bare (100)-oriented silicon surface with asymmetric dimers in a primitive (2×2) pattern, surface Si atom (bonded to 3 Si, and to Al of the adsorbate; 0.1 Å below the adsorbate-free surface's top heavy atom; one of 2 alike) beside reacted AlHMe2 (split into CH4Al (on Si) and CH3 (on Si)), coverage 0.85 per nm² by r²SCAN+rVV10 (remark: other products may be lower) → minimum bond distance r_min(Si–Si) 2.36 Å, longest Si–Si bond length 2.42 Å, d(Si–Al_ads) 2.61 Å